At the HSE06 level, the lutetium scandium manganese carbide LuScMn₄C₄ (space group F222, No. 22) (biaxially strained by +3.6% in the (001) plane, cell otherwise fixed) shows an electronic density of states near the Fermi level (within about 0.2 eV) of 0.271 states/eV per atom, a strain energy E_s of 47.59 meV/atom and a mean biaxial stress (tension positive) of 18.38 GPa.